With r2SCAN, we obtain for CoLa2NiRh2 (C2/m) (-0.8% uniaxial strain along [010]) (remark: without LO-TO splitting) a highest zone-center phonon frequency of 233 cm-1.

Calculations on niobium disilicide (Cmcm) (-1.2% biaxial strain in the (001) plane) with MACE-MPA-0 (machine-learned potential) (remark: without LO-TO splitting) yield a highest zone-center phonon frequency of 369 cm-1.

With rVV10, we obtain for PtS6SnZr (P3m1) (remark: without LO-TO splitting) a highest zone-center phonon frequency of 339 cm-1.

Calculations on CrF6Rb (R-3) with HSE06 (remark: without LO-TO splitting) yield a highest zone-center phonon frequency of 681 cm-1.

With SevenNet-l3i5 (machine-learned potential), we obtain for CrB-type GeY (remark: without LO-TO splitting) a highest zone-center phonon frequency of 196 cm-1.

Calculations on WTa3 (Cmmm) with EAM (force field) (remark: without LO-TO splitting) yield a highest zone-center phonon frequency of 187 cm-1.

With HISS, we obtain for C3N6Y2 (C2/m) (-1.5% biaxial strain in the (001) plane) (remark: without LO-TO splitting) a highest zone-center phonon frequency of 2184 cm-1.

Calculations on Rb2ScCl5 (P4/mmm) (on the lattice of Cs2ScCl5) with PBEsol (remark: without LO-TO splitting) yield a highest zone-center phonon frequency of 312 cm-1.